{"compound": "RuPtGaAl", "space_group": "Pmmm", "method": "r²SCAN", "real relative permittivity (n² − k²) at 633 nm": 6.6, "absorptive part ε2 of the complex permittivity for 633 nm light": 18}
{"compound": "Ga4La3Pd7", "space_group": "C2/m", "method": "r²SCAN", "real relative permittivity (n² − k²) at 633 nm": -0.87, "absorptive part ε2 of the complex permittivity for 633 nm light": 16}
{"compound": "CsCl-type AgYb", "method": "r²SCAN", "real relative permittivity (n² − k²) at 633 nm": -4.5, "absorptive part ε2 of the complex permittivity for 633 nm light": 7.8}
{"compound": "ZrMnGa2", "space_group": "P4/mmm", "method": "r²SCAN", "real relative permittivity (n² − k²) at 633 nm": 3.0, "absorptive part ε2 of the complex permittivity for 633 nm light": 19}